Relaxed structures from a DFT study of Ga on Al's site next to Hf on Al's site in Al2O3 (R-3c)

They can include metastable forms and reference structures, such as a clean host or a free molecule. Learned potentials proposed many of the starting structures, and made any amorphous part.

A periodic cell (Al74GaHfO114, charge +1), relaxed in HSE06:
190
Lattice="4.7529 10.9763 -4.3267 7.1293 -9.6043 -4.3267 -11.8822 -1.372 -4.3267" pbc="T T T"
O -0.735 -1.48 -11.895
O 1.649 0.114 -11.904
O -0.921 1.364 -11.909
Al 0.006 -0.003 -11.062
Al -0.022 -2.731 -10.572
Al -2.376 1.333 -10.593
Al 2.392 1.365 -10.59
O -1.582 2.798 -9.757
O -3.917 4.087 -9.757
O -1.633 5.464 -9.757
O -1.649 -5.374 -9.732
O -3.831 -4.113 -9.739
O 0.909 -4.111 -9.728
O -1.655 -2.855 -9.73
O 3.091 -2.847 -9.711
O -4.028 -1.262 -9.732
O 0.723 -1.264 -9.731
O 5.486 -1.252 -9.73
O -1.454 -0.008 -9.73
O 3.302 0 -9.736
O 0.751 1.233 -9.745
O -4.029 1.254 -9.735
O 5.482 1.261 -9.739
O 3.105 2.854 -9.743
O 0.927 4.117 -9.735
Al -4.741 -5.483 -8.912
Al -0.008 -5.487 -8.886
Al -2.383 -1.378 -8.888
Al 2.371 -1.362 -8.886
Al 7.132 -1.366 -8.886
Al -4.845 2.688 -8.91
Al 0.093 2.694 -8.91
Al 4.748 2.739 -8.901
Al -2.38 6.967 -8.91
Al -4.734 -8.252 -8.431
Al -2.371 -4.115 -8.411
Al 2.375 -4.107 -8.394
Al -4.756 -0.015 -8.413
Al -0.006 -0.017 -8.411
Al 4.753 -0.002 -8.414
Al 9.502 -0.005 -8.411
Al 2.389 4.122 -8.413
Al -4.766 8.242 -8.413
Hf -2.377 4.116 -8.322
O -0.919 -9.598 -7.576
O -3.098 -8.347 -7.576
O -5.412 -6.744 -7.594
O -0.725 -6.747 -7.572
O -3.284 -5.483 -7.571
O 1.46 -5.488 -7.575
O -5.475 -4.223 -7.582
O -0.725 -4.228 -7.57
O 4.026 -4.23 -7.574
O -3.105 -2.64 -7.568
O 1.644 -2.631 -7.564
O 6.398 -2.637 -7.575
O -5.678 -1.372 -7.577
O -0.925 -1.377 -7.565
O 3.83 -1.369 -7.573
O 8.582 -1.375 -7.57
O -3.108 -0.133 -7.565
O 1.643 -0.116 -7.57
O 6.4 -0.116 -7.572
O -5.521 1.465 -7.58
O -0.725 1.492 -7.572
O 4.028 1.478 -7.576
O 8.774 1.469 -7.571
O 1.491 2.719 -7.58
O 6.201 2.74 -7.576
O 8.746 3.942 -7.594
O -5.477 3.997 -7.572
O 4.026 4.002 -7.577
O -7.861 5.605 -7.565
O 1.668 5.609 -7.565
O -5.692 6.874 -7.564
O -0.931 6.86 -7.572
O -3.101 8.165 -7.58
O -3.372 2.601 -7.532
O -0.567 4.012 -7.532
O -3.192 5.736 -7.532
Ga -7.13 -6.86 -6.872
Al -2.369 -6.864 -6.735
Al 2.374 -6.865 -6.736
Al -4.754 -2.736 -6.736
Al 0 -2.746 -6.726
Al 4.749 -2.74 -6.736
Al 9.502 -2.743 -6.726
Al -2.362 1.301 -6.686
Al -7.153 1.369 -6.73
Al 2.39 1.355 -6.73
Al 7.12 1.367 -6.735
Al -4.823 5.511 -6.686
Al 0.054 5.538 -6.686
Al 4.746 5.485 -6.736
Al -2.369 9.626 -6.73
Al -4.72 -5.467 -6.266
Al -7.133 -1.354 -6.264
Al 4.738 2.733 -6.264
Al 7.094 6.879 -6.266
Al 2.38 -9.607 -6.249
Al -0.002 -5.487 -6.249
Al 4.752 -5.488 -6.249
Al -2.378 -1.396 -6.245
Al 2.371 -1.374 -6.249
Al 7.13 -1.371 -6.249
Al -9.506 2.749 -6.249
Al -4.782 2.713 -6.223
Al 0.041 2.736 -6.223
Al -2.39 6.901 -6.223
Al 2.397 6.872 -6.245
O 3.1 -8.123 -5.42
O 0.918 -6.862 -5.414
O 5.672 -6.858 -5.404
O -1.646 -5.6 -5.405
O 3.106 -5.6 -5.404
O 7.86 -5.601 -5.42
O -8.783 -3.998 -5.408
O -4.02 -3.998 -5.403
O 0.724 -4.004 -5.412
O 5.479 -4.006 -5.404
O -6.197 -2.709 -5.419
O -1.454 -2.749 -5.403
O 3.296 -2.74 -5.42
O -8.778 -1.481 -5.416
O -4.021 -1.485 -5.404
O 0.725 -1.484 -5.405
O 5.479 -1.48 -5.414
O -6.405 0.117 -5.41
O -1.648 0.1 -5.402
O 3.102 0.11 -5.412
O -8.587 1.374 -5.412
O -3.834 1.357 -5.385
O 0.924 1.363 -5.404
O 5.67 1.372 -5.416
O -6.413 2.634 -5.404
O -1.648 2.641 -5.432
O 3.1 2.629 -5.41
O -4.02 4.223 -5.432
O 0.74 4.234 -5.385
O 5.444 4.221 -5.419
O -1.464 5.486 -5.432
O 3.296 5.494 -5.404
O 0.736 6.756 -5.402
O 5.471 6.751 -5.403
O 3.107 8.349 -5.403
O 0.922 9.603 -5.405
Al 4.75 -8.245 -4.585
Al -2.369 -4.117 -4.561
Al 2.365 -4.107 -4.585
Al -9.5 0 -4.575
Al -4.76 -0.009 -4.559
Al 0.002 -0.006 -4.559
Al 4.749 0.006 -4.575
Al -2.377 4.116 -4.557
Al 2.386 4.116 -4.559
Al 4.749 8.24 -4.561
Al 2.348 -6.867 -4.104
Al -4.736 -2.739 -4.084
Al -0.004 -2.739 -4.084
Al 4.759 -2.716 -4.104
Al -7.129 1.374 -4.087
Al -2.384 1.367 -4.067
Al 2.373 1.373 -4.087
Al 0.007 5.485 -4.067
Al 4.739 5.501 -4.084
O 1.64 -5.373 -3.256
O 3.793 -4.058 -3.267
O -0.916 -4.112 -3.241
O -3.099 -2.855 -3.238
O 1.636 -2.845 -3.244
O -5.475 -1.262 -3.244
O -0.73 -1.257 -3.243
O 4.024 -1.252 -3.25
O -3.297 -0.004 -3.237
O 1.451 0.003 -3.245
O -5.483 1.258 -3.247
O -0.731 1.266 -3.248
O 4.018 1.261 -3.249
O -3.104 2.859 -3.248
O 1.651 2.855 -3.247
O -0.925 4.116 -3.248
O 3.829 4.123 -3.244
O 1.651 5.38 -3.237
Al -2.376 -1.37 -2.399
Al 2.375 -1.362 -2.408
Al 0.004 2.746 -2.409
Al -0.001 -0.001 -1.923
O 0.919 -1.369 -1.079
O -1.648 -0.114 -1.085
O 0.73 1.483 -1.087

A periodic cell (Al74GaHfO114, charge -1), relaxed in HSE06:
190
Lattice="4.7529 10.9763 -4.3267 7.1293 -9.6043 -4.3267 -11.8822 -1.372 -4.3267" pbc="T T T"
O -0.896 1.273 -12.005
O -0.732 -1.5 -11.905
O 1.667 0.102 -11.906
Al 0.024 -0.018 -11.07
Hf -2.377 4.116 -10.684
Al -0.008 -2.748 -10.577
Al -2.369 1.229 -10.631
Al 2.392 1.359 -10.579
O -1.395 2.514 -9.919
O -4.255 4.067 -9.919
O -3.813 -4.124 -9.758
O -1.439 -0.084 -9.752
O -1.637 -5.381 -9.737
O 0.917 -4.114 -9.729
O -1.646 -2.868 -9.734
O 3.095 -2.841 -9.696
O -4.032 -1.275 -9.73
O 0.739 -1.283 -9.738
O 5.483 -1.256 -9.728
O 3.31 -0.004 -9.733
O -4.025 1.238 -9.73
O 0.783 1.204 -9.723
O 5.482 1.26 -9.734
O 3.112 2.851 -9.746
O 0.94 4.128 -9.73
Al -4.742 -5.487 -8.914
Al 0.003 -5.488 -8.888
Al -2.38 -1.394 -8.888
Al 2.376 -1.366 -8.884
Al 7.127 -1.375 -8.888
Al -4.809 2.731 -8.888
Al 0.039 2.702 -8.888
Al 4.751 2.744 -8.896
Al -2.361 6.915 -8.888
Al -4.752 -8.243 -8.406
Al -2.356 -4.11 -8.423
Al 2.38 -4.108 -8.403
Al -4.749 0.005 -8.416
Al 0 -0.016 -8.422
Al 4.752 -0.003 -8.414
Al 9.5 -0.022 -8.423
Al 2.369 4.117 -8.416
Al -4.751 8.225 -8.416
Ga -2.377 4.116 -8.162
O -5.408 -4.156 -7.678
O -0.914 -9.599 -7.573
O -3.097 -8.358 -7.572
O -5.359 -6.713 -7.595
O -0.721 -6.749 -7.573
O -3.232 -5.47 -7.574
O 1.461 -5.488 -7.57
O -0.716 -4.225 -7.576
O 4.026 -4.229 -7.565
O -3.089 -2.628 -7.578
O 1.647 -2.631 -7.565
O 6.398 -2.638 -7.57
O -5.675 -1.351 -7.579
O -0.914 -1.379 -7.568
O 3.833 -1.367 -7.571
O 8.58 -1.384 -7.576
O -3.1 -0.127 -7.57
O 1.649 -0.123 -7.566
O 6.397 -0.118 -7.573
O 8.76 1.417 -7.574
O -5.524 1.466 -7.579
O -0.719 1.464 -7.555
O 4.025 1.475 -7.573
O 1.491 2.715 -7.579
O 6.192 2.744 -7.572
O 8.747 3.88 -7.594
O -5.503 4.006 -7.555
O 4.007 3.993 -7.579
O -7.867 5.597 -7.568
O 1.659 5.612 -7.57
O -5.69 6.863 -7.571
O -0.909 6.878 -7.554
O -3.098 8.166 -7.579
O -3.391 2.631 -7.485
O -0.585 3.981 -7.485
O -3.156 5.736 -7.485
Al -2.36 -6.875 -6.73
Al 2.375 -6.868 -6.725
Al 9.503 -2.75 -6.731
Al -4.75 -2.714 -6.743
Al 0.006 -2.743 -6.731
Al 4.746 -2.74 -6.725
Al -2.371 1.338 -6.71
Al -7.145 1.373 -6.731
Al 2.382 1.358 -6.731
Al 7.107 1.365 -6.73
Al -4.785 5.5 -6.71
Al 0.025 5.51 -6.71
Al 4.724 5.475 -6.743
Al -2.368 9.617 -6.731
Al 2.376 -9.609 -6.25
Al -4.633 -5.41 -6.304
Al -7.127 -1.351 -6.253
Al -2.371 -1.377 -6.25
Al 2.372 -1.371 -6.25
Al -9.503 2.746 -6.25
Al 4.733 2.736 -6.253
Al 2.377 6.868 -6.25
Al 7.001 6.925 -6.305
Al 0.006 -5.485 -6.248
Al 4.752 -5.488 -6.236
Al 7.128 -1.38 -6.248
Al -4.766 2.724 -6.226
Al 0.023 2.743 -6.226
Al -2.388 6.881 -6.226
O -6.234 -5.21 -5.592
O 3.098 -8.133 -5.426
O 0.918 -6.873 -5.425
O 5.677 -6.857 -5.407
O -1.634 -5.598 -5.403
O 3.105 -5.605 -5.407
O 7.87 -5.599 -5.426
O -8.798 -3.994 -5.403
O 0.724 -3.984 -5.431
O 5.475 -4.003 -5.407
O -3.962 -3.948 -5.426
O -6.188 -2.668 -5.397
O -1.447 -2.736 -5.408
O 3.29 -2.733 -5.426
O -8.779 -1.474 -5.419
O -4.012 -1.463 -5.411
O 0.724 -1.471 -5.41
O 5.471 -1.475 -5.425
O -6.406 0.125 -5.406
O -1.649 0.108 -5.402
O 3.102 0.11 -5.407
O -8.586 1.374 -5.407
O -3.841 1.357 -5.369
O 0.923 1.367 -5.401
O 5.665 1.367 -5.419
O -6.408 2.633 -5.401
O -1.65 2.631 -5.402
O 3.094 2.623 -5.406
O -4.027 4.229 -5.402
O 0.744 4.228 -5.369
O 5.403 4.207 -5.397
O -1.454 5.488 -5.402
O 3.272 5.489 -5.411
O 0.73 6.75 -5.402
O 5.399 6.775 -5.426
O 3.092 8.347 -5.408
O 0.911 9.595 -5.41
Al 4.748 -8.243 -4.587
Al -2.357 -4.108 -4.561
Al 2.369 -4.107 -4.587
Al -9.505 -0.001 -4.57
Al -4.758 -0.003 -4.557
Al -0.002 0.003 -4.562
Al 4.753 0.001 -4.57
Al -2.377 4.116 -4.552
Al 2.381 4.113 -4.558
Al 4.735 8.246 -4.561
Al 2.366 -6.856 -4.079
Al -4.74 -2.736 -4.095
Al -0.016 -2.729 -4.097
Al 4.761 -2.738 -4.079
Al -7.127 1.374 -4.088
Al -2.386 1.371 -4.076
Al 2.373 1.373 -4.088
Al 0.004 5.481 -4.076
Al 4.739 5.495 -4.095
O 1.549 -5.349 -3.352
O -0.934 -4.105 -3.251
O 3.739 -4.028 -3.268
O -3.103 -2.846 -3.241
O 1.599 -2.808 -3.247
O -5.472 -1.254 -3.239
O -0.737 -1.251 -3.249
O 4.032 -1.247 -3.245
O -3.299 -0.002 -3.238
O 1.451 0.006 -3.246
O -5.486 1.259 -3.244
O -0.731 1.266 -3.243
O 4.016 1.264 -3.246
O -3.104 2.857 -3.238
O 1.652 2.852 -3.244
O -0.923 4.116 -3.238
O 3.821 4.12 -3.239
O 1.65 5.377 -3.238
Al -2.381 -1.367 -2.405
Al 2.38 -1.35 -2.403
Al 0.006 2.747 -2.398
Al -0.007 0.004 -1.921
O 0.911 -1.36 -1.077
O -1.666 -0.125 -1.105
O 0.739 1.487 -1.098

A periodic cell (Al74GaHfO114, charge +1), relaxed in DD-r2SCAN (32.2% exact exchange):
190
Lattice="4.7188 10.8976 -4.2966 7.0782 -9.5354 -4.2966 -11.797 -1.3622 -4.2966" pbc="T T T"
O -0.73 -1.469 -11.812
O 1.637 0.113 -11.822
O -0.914 1.354 -11.826
Al 0.006 -0.003 -10.985
Al -0.022 -2.711 -10.499
Al -2.359 1.324 -10.521
Al 2.375 1.355 -10.518
O -1.637 -5.337 -9.665
O -3.804 -4.085 -9.671
O 0.902 -4.082 -9.661
O -1.643 -2.834 -9.662
O -3.999 -1.255 -9.665
O 0.718 -1.255 -9.664
O 5.447 -1.244 -9.663
O -1.444 -0.008 -9.662
O 3.278 0 -9.669
O -4 1.245 -9.668
O 0.746 1.225 -9.678
O 5.444 1.252 -9.671
O -1.57 2.779 -9.691
O 3.084 2.833 -9.675
O -3.887 4.056 -9.691
O 0.921 4.087 -9.668
O -1.623 5.424 -9.691
O 3.069 -2.825 -9.644
Al -4.707 -5.444 -8.849
Al -0.007 -5.448 -8.824
Al -2.365 -1.369 -8.826
Al 2.354 -1.352 -8.823
Al 7.082 -1.357 -8.824
Al -4.809 2.667 -8.848
Al 0.094 2.675 -8.848
Al 4.715 2.719 -8.839
Al -2.364 6.917 -8.848
Al -4.7 -8.192 -8.372
Al -2.354 -4.086 -8.354
Al -4.722 -0.016 -8.356
Al -0.005 -0.017 -8.354
Al 4.72 -0.002 -8.356
Al 9.434 -0.006 -8.354
Al 2.373 4.092 -8.356
Al -4.731 8.183 -8.356
Al 2.358 -4.078 -8.337
Hf -2.36 4.086 -8.256
O -0.911 -9.529 -7.523
O -3.076 -8.287 -7.524
O -5.376 -6.697 -7.541
O -0.719 -6.699 -7.52
O -3.259 -5.444 -7.519
O 1.451 -5.449 -7.523
O -5.436 -4.193 -7.529
O -0.72 -4.197 -7.518
O 3.997 -4.199 -7.523
O -3.082 -2.622 -7.516
O 1.632 -2.613 -7.512
O 6.352 -2.62 -7.523
O -5.636 -1.363 -7.525
O -0.917 -1.367 -7.513
O 3.804 -1.359 -7.521
O 8.522 -1.365 -7.518
O -3.086 -0.133 -7.512
O 1.631 -0.115 -7.518
O 6.354 -0.115 -7.519
O -5.483 1.453 -7.528
O -0.72 1.481 -7.521
O 4 1.466 -7.523
O 8.711 1.457 -7.519
O -3.351 2.576 -7.481
O 1.483 2.698 -7.528
O 6.158 2.72 -7.524
O 8.685 3.917 -7.541
O -5.436 3.969 -7.521
O -0.556 3.984 -7.481
O 3.997 3.974 -7.525
O -7.804 5.564 -7.513
O 1.658 5.567 -7.512
O -3.173 5.7 -7.481
O -5.651 6.825 -7.512
O -0.923 6.809 -7.521
O -3.079 8.108 -7.528
Ga -7.079 -6.811 -6.816
Al -2.351 -6.815 -6.687
Al 2.357 -6.816 -6.688
Al -4.72 -2.718 -6.688
Al 0 -2.727 -6.679
Al 4.715 -2.721 -6.688
Al 9.435 -2.724 -6.679
Al 2.374 1.344 -6.683
Al -7.102 1.358 -6.683
Al 7.07 1.356 -6.687
Al 4.713 5.445 -6.688
Al -2.352 9.558 -6.683
Al -2.345 1.289 -6.64
Al -4.79 5.473 -6.64
Al 0.055 5.498 -6.64
Al 2.363 -9.538 -6.207
Al -4.686 -5.429 -6.224
Al -0.001 -5.448 -6.207
Al 4.718 -5.449 -6.206
Al -2.361 -1.387 -6.202
Al 2.354 -1.365 -6.207
Al 7.079 -1.362 -6.207
Al -7.081 -1.345 -6.221
Al -9.438 2.729 -6.207
Al -4.748 2.692 -6.182
Al 0.042 2.715 -6.182
Al 4.704 2.713 -6.221
Al 2.381 6.822 -6.202
Al 7.044 6.829 -6.224
Al -2.374 6.852 -6.182
O 3.079 -8.066 -5.382
O 0.912 -6.813 -5.376
O 5.631 -6.809 -5.367
O -1.633 -5.56 -5.368
O 3.084 -5.559 -5.367
O 7.804 -5.56 -5.382
O -8.72 -3.97 -5.372
O -3.99 -3.971 -5.366
O 0.72 -3.976 -5.374
O 5.44 -3.979 -5.367
O -6.153 -2.691 -5.381
O -1.444 -2.73 -5.366
O 3.272 -2.721 -5.382
O -8.715 -1.47 -5.379
O -3.991 -1.475 -5.367
O 0.72 -1.473 -5.368
O 5.44 -1.47 -5.376
O -6.358 0.114 -5.372
O -1.636 0.098 -5.365
O 3.081 0.107 -5.374
O -8.526 1.364 -5.374
O 0.917 1.352 -5.367
O 5.629 1.361 -5.379
O -6.366 2.615 -5.367
O -1.637 2.623 -5.397
O 3.079 2.61 -5.372
O -3.989 4.192 -5.397
O 5.406 4.19 -5.381
O -1.454 5.444 -5.397
O 3.272 5.454 -5.367
O 0.732 6.708 -5.365
O 5.433 6.703 -5.366
O 3.085 8.288 -5.366
O 0.915 9.534 -5.368
O -3.807 1.347 -5.347
O 0.737 4.203 -5.347
Al 4.716 -8.186 -4.552
Al 2.349 -4.079 -4.552
Al -2.352 -4.088 -4.529
Al -9.432 0 -4.542
Al -4.726 -0.01 -4.527
Al 0.002 -0.007 -4.527
Al 4.715 0.005 -4.542
Al -2.36 4.086 -4.524
Al 2.37 4.086 -4.527
Al 4.716 8.181 -4.529
Al 2.334 -6.819 -4.076
Al -4.702 -2.72 -4.057
Al -0.004 -2.72 -4.057
Al 4.725 -2.699 -4.076
Al -7.077 1.364 -4.06
Al 2.356 1.362 -4.06
Al 4.706 5.461 -4.057
Al -2.367 1.357 -4.04
Al 0.008 5.445 -4.04
O 1.629 -5.336 -3.233
O -0.907 -4.082 -3.219
O 3.768 -4.032 -3.244
O -3.077 -2.835 -3.216
O 1.625 -2.825 -3.222
O -5.436 -1.254 -3.221
O -0.725 -1.249 -3.221
O 3.995 -1.245 -3.227
O -3.273 -0.005 -3.215
O 1.441 0.002 -3.223
O -5.444 1.249 -3.224
O -0.726 1.257 -3.227
O 3.988 1.251 -3.227
O -3.082 2.837 -3.226
O 1.639 2.834 -3.224
O -0.917 4.086 -3.226
O 3.803 4.093 -3.221
O 1.639 5.341 -3.215
Al -2.358 -1.361 -2.382
Al 2.358 -1.353 -2.391
Al 0.004 2.725 -2.392
Al -0.001 -0.001 -1.91
O 0.912 -1.359 -1.072
O -1.636 -0.113 -1.078
O 0.725 1.472 -1.08

A periodic cell (Al74GaHfO114, charge -1), relaxed in DD-r2SCAN (32.2% exact exchange):
190
Lattice="4.7188 10.8976 -4.2966 7.0782 -9.5354 -4.2966 -11.797 -1.3622 -4.2966" pbc="T T T"
O -0.889 1.263 -11.92
O -0.726 -1.49 -11.821
O 1.655 0.1 -11.822
Al 0.025 -0.019 -10.991
Al -2.352 1.219 -10.556
Hf -2.36 4.086 -10.602
Al -0.007 -2.729 -10.503
Al 2.376 1.348 -10.506
O -1.382 2.488 -9.844
O -4.233 4.039 -9.844
O -1.624 -5.343 -9.668
O -3.786 -4.094 -9.689
O 0.911 -4.085 -9.66
O -1.634 -2.847 -9.666
O -4.002 -1.266 -9.661
O 0.735 -1.276 -9.669
O 5.444 -1.248 -9.659
O -1.428 -0.085 -9.684
O 3.286 -0.004 -9.664
O -3.996 1.229 -9.661
O 0.781 1.194 -9.653
O 5.443 1.251 -9.665
O 3.09 2.829 -9.677
O 0.932 4.098 -9.661
O 3.074 -2.821 -9.629
Al -4.707 -5.448 -8.849
Al 0.003 -5.449 -8.825
Al -2.363 -1.384 -8.824
Al 2.359 -1.357 -8.821
Al 7.076 -1.365 -8.825
Al -4.777 2.71 -8.825
Al 0.041 2.681 -8.825
Al 4.717 2.724 -8.833
Al -2.343 6.868 -8.825
Al -2.338 -4.08 -8.364
Al -4.714 0.005 -8.357
Al 0.001 -0.016 -8.363
Al 4.718 -0.003 -8.355
Al 9.432 -0.022 -8.364
Al 2.352 4.088 -8.357
Al -4.717 8.166 -8.357
Al -4.718 -8.184 -8.346
Al 2.363 -4.08 -8.344
Ga -2.36 4.086 -8.101
O -5.368 -4.125 -7.623
O -0.906 -9.531 -7.519
O -3.074 -8.298 -7.518
O -5.316 -6.665 -7.539
O -0.716 -6.701 -7.519
O -3.206 -5.43 -7.52
O 1.452 -5.449 -7.516
O -0.711 -4.194 -7.522
O 3.996 -4.198 -7.51
O -3.066 -2.608 -7.524
O 1.635 -2.613 -7.512
O 6.352 -2.62 -7.516
O -0.907 -1.369 -7.514
O 3.806 -1.358 -7.517
O 8.52 -1.374 -7.522
O -5.633 -1.341 -7.525
O -3.077 -0.124 -7.517
O 1.638 -0.121 -7.512
O 6.351 -0.117 -7.519
O 8.697 1.405 -7.52
O -5.481 1.456 -7.524
O -0.713 1.452 -7.499
O 3.995 1.463 -7.519
O 1.479 2.698 -7.524
O 6.148 2.724 -7.518
O 8.683 3.849 -7.539
O -5.465 3.978 -7.499
O 3.977 3.965 -7.525
O -7.811 5.556 -7.514
O 1.645 5.57 -7.517
O -5.647 6.813 -7.517
O -0.901 6.83 -7.499
O -3.077 8.105 -7.524
O -3.359 2.622 -7.433
O -0.592 3.953 -7.433
O -3.129 5.684 -7.433
Al -2.343 -6.826 -6.681
Al 2.358 -6.819 -6.676
Al -4.716 -2.693 -6.694
Al 0.006 -2.723 -6.682
Al 4.712 -2.72 -6.676
Al 9.435 -2.731 -6.682
Al -2.354 1.33 -6.661
Al 2.364 1.348 -6.682
Al -7.093 1.364 -6.682
Al 7.057 1.355 -6.681
Al 4.69 5.436 -6.694
Al -4.75 5.459 -6.661
Al 0.024 5.47 -6.661
Al -2.351 9.546 -6.682
Al -4.599 -5.371 -6.26
Al 6.95 6.876 -6.26
Al 2.359 -9.54 -6.206
Al 0.007 -5.446 -6.204
Al 4.718 -5.449 -6.191
Al -2.353 -1.366 -6.207
Al 2.355 -1.36 -6.206
Al 7.077 -1.37 -6.204
Al -7.075 -1.341 -6.209
Al -9.434 2.726 -6.206
Al -4.731 2.706 -6.183
Al 0.021 2.723 -6.183
Al 4.698 2.716 -6.209
Al -2.37 6.83 -6.183
Al 2.359 6.819 -6.207
O -6.183 -5.165 -5.548
O 3.076 -8.075 -5.387
O 0.91 -6.823 -5.385
O 5.636 -6.808 -5.367
O -1.622 -5.557 -5.364
O 3.083 -5.564 -5.367
O 7.814 -5.559 -5.387
O -8.735 -3.966 -5.364
O 0.719 -3.956 -5.392
O 5.436 -3.975 -5.367
O -3.932 -3.919 -5.388
O -1.437 -2.716 -5.369
O 3.265 -2.713 -5.387
O -6.144 -2.645 -5.357
O -8.715 -1.463 -5.38
O 0.719 -1.46 -5.372
O 5.432 -1.464 -5.385
O -3.982 -1.45 -5.373
O -6.359 0.124 -5.368
O -1.637 0.107 -5.363
O 3.08 0.109 -5.368
O -8.525 1.364 -5.368
O 0.915 1.357 -5.362
O 5.624 1.357 -5.38
O -6.361 2.615 -5.362
O -1.638 2.613 -5.363
O 3.071 2.604 -5.368
O -3.997 4.198 -5.363
O 5.362 4.175 -5.357
O -1.445 5.448 -5.363
O 3.246 5.449 -5.373
O 0.725 6.702 -5.363
O 5.359 6.728 -5.388
O 3.07 8.287 -5.369
O 0.903 9.526 -5.372
O -3.813 1.348 -5.333
O 0.738 4.197 -5.333
Al 4.714 -8.184 -4.552
Al 2.352 -4.077 -4.552
Al -2.34 -4.078 -4.528
Al -9.437 -0.001 -4.536
Al -4.724 -0.002 -4.524
Al -0.002 0.003 -4.528
Al 4.719 0.001 -4.536
Al -2.36 4.086 -4.517
Al 2.363 4.084 -4.525
Al 4.701 8.186 -4.528
Al -4.706 -2.716 -4.066
Al -0.017 -2.709 -4.068
Al -7.076 1.364 -4.059
Al 2.356 1.364 -4.059
Al 4.704 5.456 -4.066
Al 2.349 -6.807 -4.05
Al 4.727 -2.719 -4.05
Al -2.368 1.362 -4.048
Al 0.004 5.442 -4.048
O 1.537 -5.311 -3.326
O -0.927 -4.076 -3.228
O 3.711 -3.996 -3.242
O -3.081 -2.825 -3.217
O 1.586 -2.786 -3.223
O -5.433 -1.245 -3.216
O -0.732 -1.243 -3.225
O 4.003 -1.238 -3.221
O -3.274 -0.002 -3.215
O 1.442 0.007 -3.222
O -5.447 1.251 -3.221
O -0.726 1.257 -3.219
O 3.988 1.257 -3.222
O -3.082 2.836 -3.214
O 1.639 2.831 -3.221
O -0.915 4.086 -3.214
O 3.794 4.091 -3.216
O 1.638 5.338 -3.215
Al -2.364 -1.357 -2.386
Al 2.363 -1.34 -2.385
Al 0.006 2.727 -2.379
Al -0.007 0.004 -1.907
O 0.904 -1.35 -1.068
O -1.653 -0.124 -1.096
O 0.734 1.476 -1.089
